| compound | space group | system | functional | remark | result |
|---|---|---|---|---|---|
| amorphous Si28B6P4O75 (BPSG, 3 B : 2 P : 14 Si) | - | reaction B-O + HBr → B-Br + H-O of one molecule with one B-O bond, at one 1.37 Å bond chosen for a low-energy saddle point, where the B under attack has 3 O neighbours and the leaving O has 1 B and 1 Si, its other bond lying at 118° to this one | r²SCAN+rVV10 | the glass is a bond-switching model | change in zero-point energy on forming the prereaction complex from the gas-phase molecule and the empty glass 0.04 eV |
| Ti2N (dititanium nitride) | P42/mnm, no. 136 | palladium diffusion by exchange with a vacancy, on the Ti sublattice, in a pair with one Ti vacancy | RPBE on r²SCAN geometries | the same calculation in r2SCAN missed its lab check | activation energy of diffusion at a fixed vacancy concentration 1.64 eV |